r2SCAN ΔSCF on r2SCAN+rVV10 geometries run on pristine molybdenum (110) substrate, surface Mo atom (bonded to 10 Mo, and to O of the adsorbate; 0.1 Å above the adsorbate-free surface's top heavy atom; one of 2 alike) beside intact adsorbed CO2, coverage 0.89 per nm² (remark: at best metastable, as a reacted form is lower) finished: Mo 3d5/2 core-electron binding energy (CEBE) from E_F on a scale anchored to one measured line = 227.87 eV, Mo 3d5/2 binding energy shift relative to the substrate peak = -0.03 eV, initial-state contribution to the Mo 3d5/2 core-level shift relative to the substrate peak = 0.12 eV, Mo 3d5/2 XPS shift due to final-state effects, measured from the substrate's own peak = -0.15 eV
harmonic transition-state theory on RPBE//rev-vdW-DF2 run on Rh(CH3NC(CH3)NCH2)* → Rh* + CH3NC(CH3)NCH2* on RhAl(110) (mixed Al/Rh termination) (remark: an earlier saddle may be higher) finished: log10 k_fwd (s⁻¹) at 200 °C = 8.4, log10 k_fwd (s⁻¹) at 300 °C = 9.1, log10 k_fwd (s⁻¹) at 400 °C = 9.6, log10 k_b (s⁻¹ per site, unit coverages) at 300 °C = 9.1